MACE-MPA-0 (machine-learned potential) gives Ni7Co2Fe3 (space group #47) a G_Hill of 99.88 GPa, a Hill Young's modulus EH of 256.9 GPa and a VRH Poisson's ratio of 0.286.